Simulation summary

We ran DFT-r2SCAN on a neutral magnesium vacancy (next to 4 Mg and 12 Zn) in monoclinic CaMg3Zn8 [Cm, No. 8] (simulation box of 36 atoms) and found that its mean radial displacement of the defect's first coordination shell (positive outward) is -0.030 Å and its max. displacement of host atoms is 0.207 Å.
We ran DFT-r2SCAN on a neutral titanium vacancy (site 3 of 3) in hexagonal Ti6TaAlC4 [P-6m2, No. 187] (simulation box of 48 atoms) and found that its mean radial displacement of the defect's first coordination shell (positive outward) is 0.089 Å and its max. displacement of host atoms is 0.099 Å.
We ran DFT-r2SCAN on a neutral germanium-on-titanium antisite (next to 3 Ge, 3 Si and 2 Ti) in orthorhombic ordered Ti5Ge1.5Si1.5 [Amm2, No. 38] (simulation box of 32 atoms) and found that its mean radial displacement of the defect's first coordination shell (positive outward) is 0.025 Å and its max. displacement of host atoms is 0.092 Å.
We ran DFT-r2SCAN on a neutral rhodium vacancy in hexagonal CaRh3Sn2 [P6mm, No. 183] (simulation box of 36 atoms) and found that its mean radial displacement of the defect's first coordination shell (positive outward) is -0.024 Å and its max. displacement of host atoms is 0.157 Å.
When a neutral bromine vacancy (site 3 of 3) in triclinic Li2TlMnBr6 [P-1, No. 2] (simulation box of 30 atoms) is calculated with DFT-r2SCAN, the mean radial displacement of the defect's first coordination shell (positive outward) is 0.334 Å and the max. displacement of host atoms is 0.381 Å.
We ran DFT-r2SCAN on a neutral Cu vacancy in Mo3Ir2Cu3 [R32] (32-atom cell) and found that its mean radial displacement of the defect's first coordination shell (positive outward) is -0.029 Å and its max. displacement of host atoms is 0.199 Å.
We ran DFT-r2SCAN on a neutral zinc vacancy in tetragonal Ti2ZnGa [P4/mmm, No. 123] (simulation box of 32 atoms) and found that its mean radial displacement of the defect's first coordination shell (positive outward) is -0.016 Å and its max. displacement of host atoms is 0.055 Å.
We ran DFT-r2SCAN on a neutral silicon vacancy in monoclinic Hf4SiC2 [P21/m, No. 11] (simulation box of 28 atoms) and found that its mean radial displacement of the defect's first coordination shell (positive outward) is -0.091 Å and its max. displacement of host atoms is 0.219 Å.